CoPtPdTe6 (P312) was studied in MACE-MPA-0 (machine-learned potential), where its formation energy per atom equals -0.35 eV/atom. SbGaO2S (P4mm) was studied in MACE-MPA-0 (machine-learned potential), where its formation energy per atom equals -1.28 eV/atom.